Calculated properties

V4W3Al (Pmmm) by DFT-r2SCAN → crystal density 11.3 g/cc
FeNi (C2/m, No. 12) by DFT-r2SCAN (remark: elastically unstable) → crystal density 8.46 g/cc [expt.: FeNi (tetrataenite, P4/mmm): density 8.275 g/cm³ (calculated from cell)]